Computed values

[r²SCAN] wurtzite ZnO (space group P63mc), Ag on Zn's site next to Si on Zn's site, charge +1 (remark: such values missed their lab check, which had only other elements): Zn 2p BE(defective) − BE(pristine), initial state only, single atom, higher-valued of 2 kinds of site at 4.9 Å from the defect centre = 0.68 eV